[HISS] La₂Ir₃CoSi₄ (P4̄m2): electronic DOS in a window of about ±0.4 eV centered on the Fermi energy = 0.249 states/eV per atom
[DFT (LDA)] K₃PdH₅ (P4/mbm): computed width of the largest electronic gap close to EF = 2.780 eV, computed gap between the highest occupied and lowest unoccupied levels = 2.780 eV
[r²SCAN+SOC] La₂BiTe(001) slab (I4₁/amd), 9.7 Å slab: γ_surf = 0.47 J m⁻²
[SevenNet-l3i5 (machine-learned potential)] GeS2 (I-42d), Be substituting for Ge, 1 in 10: substitution energy E_sub = 0.80 eV